Computed values

Compound & Space group & Theory & Electronic density of states near the Fermi level (within about 0.2 eV) [states/eV per atom] & Largest atomic spin magnetic moment [μB] & Maximum absolute site-resolved orbital moment m$_{orb}$ [μB] \\
\hline
Ge2 Ir2 Tb1 & P4/nmm & PBEsol+SOC & 1.781 & 5.673 & 1.772 \\